DFT-r2SCAN run on orthorhombic Ni3Rh2 (Immm, No. 71) finished: formation enthalpy = 0.02 eV/atom
DFT-r2SCAN run on orthorhombic Pr2Ni2Pb (Cmmm, No. 65) finished: formation enthalpy = -0.44 eV/atom